Calculated properties

OH-terminated amorphous SiO₂ (4.1 OH nm⁻²), C atom (in C3H7AlO; bonded to 3 H and C; one of 2 alike) of the adsorbed product of the step O-H* + O-AlMe(OiPr)* → (O)2Al(OiPr)* + CH4 (earlier: AlMe2(OiPr) monomer binds at O-H and loses Me as CH4), adsorbate coverage of 0.69 per nm² by r²SCAN ΔSCF on r²SCAN+rVV10 geometries (remark: its lab check passed, but had no case like this; one small patch, and a learned potential made the glass; the surface is metastable, as it has a lower form; the product may have lower forms) -> C 1s XPS peak position on a binding-energy scale zeroed at the adsorbate-free surface's vacuum level and calibrated with one measured line 290.71 eV